Computed values

An atomically thin sheet of CuAlTe2 (Pm) (1L) was studied in HSE06+D3 (remark: doubtful), where its electron affinity (EA) equals 3.3 eV.
Within r2SCAN, CaPtAl4(110) surface (Cmcm) (d_slab = 4.0 Å) is found to have a computed E_gap of 0.0 eV.
A15 Cr3Ge was studied in RPA@r²SCAN, where its ΔH_f equals -0.1 eV per atom.
The (10-10) surface of ScNiSn (P-62m) (18.5 Å film) was studied in PBEsol, where its DOS near E_F (about ±0.2 eV) equals 0.520 states/eV per atom.
An atomically thin sheet of HfVS2Se2 (Pm) (2 monolayers) was studied in HISS, where its computed E_gap equals 0.0 eV.
Within PBEsol, Rb2P2MnS6(010) surface (P21/c) (d_slab = 12.2 Å) is found to have an electron affinity (EA) of 3.0 eV.
Within HSE06, a W-for-In substitution in damiaoite (PtIn2) (1 out of 16) is found to have a substitutional energy of 2.9 eV.
A (010) film of LaYIrGa (about 10 Å thick (on the ordered crystal's own axes)) was studied in HISS+SOC, where its work function equals 2.9 eV.